Tl2O (thallium(I) oxide), freestanding sheet, strained +3% along both in-plane axes by PBEsol -> electron affinity 3.91 eV
monoclinic NiPdGeSi in #6 by PBEsol -> minimum first-shell coordination distance d_min of Ge 2.383 angstrom, largest Ge–ligand distance in the first coordination shell 2.799 angstrom
trigonal ordered Mg0.5Zn0.5S0.25Se0.75 in #156, -1% (0001) biaxial strain by PBEsol -> calculated band-gap energy 1.78 eV
monoclinic Al7Cu in #12, -2.4% (001) biaxial strain by PBEsol -> electronic DOS in a window of about ±0.2 eV centered on the Fermi energy 0.366 states/eV per atom, strain energy 9.072 meV/atom, ⟨σ∥⟩ (tension positive) -3.641 GPa
CuInSe2, sheet by HSEsol -> calculated direct gap Eg,dir 2.053 eV
monoclinic Ga3LuO6 in #8, +1.2% (010) biaxial strain by PBE -> cell volume per atom 12.3 Å^3/atom
tetragonal In2Te5 (diindium pentatelluride) in #87 by PET-MAD-S 1.6 (machine-learned potential) -> enthalpy of formation -0.34 eV atom⁻¹ [experimental value: In2Te5 (phase not stated): formation enthalpy -175.3 kJ/mol (298.15 K)]
tetragonal ordered PbZr0.5Ti0.5O3 in #87, +2.4% (001) biaxial strain by r2SCAN -> calculated band-gap energy 2.44 eV
hexagonal B2NP in #187 by LDA (remark: without LO-TO splitting) -> ω_max(Γ) 1372 1/cm
rhombohedral ordered ZnSn0.5Si0.5O3 in #146 by PBEsol -> cell volume per atom 10.2 Å^3/atom
zinc-blende CdS in F-43m, -1.5% uniaxial strain along [001] by PBEsol -> strain energy 0.491 meV/atom, axial stress under uniaxial loading (tensile positive) -0.392 GPa
orthorhombic Ba3B2N4 (barium nitridoborate) in #19, +2.4% (001) biaxial strain by PBEsol -> calculated band-gap energy 2.55 eV
tetragonal Ge2SiC in #115, +1% (100) biaxial strain by GFN1-xTB (tight binding) -> electronic DOS in a window of about ±0.2 eV centered on the Fermi energy 0.100 states/eV per atom, strain energy 1.909 meV/atom, ⟨σ∥⟩ (tension positive) 1.696 GPa
rhombohedral PdMn in #166 by PBE (remark: not the ground state) -> magnetic moment 2.11 μB per atom
tetragonal Mn2AsCl in #99 by rev-vdW-DF2 -> cell volume per atom 20.3 Å^3/atom
monoclinic ordered In0.25Ga0.5Al0.25P in #6, +2% [001] uniaxial strain by HSE06@PBE -> calculated band-gap energy 1.89 eV